Formula	Space group	Case	Method	d<sub>min</sub>(Re–Se), q = 0 [Å]	off-center displacement of Re (charge state 0) [Å]
MgZn7Se8	F-43m	Re on Zn's site, an ordered alloy, on the 4b site with 4 Se neighbours at a mean 2.47 Å	DD-RSH-CAM	2.58	0.01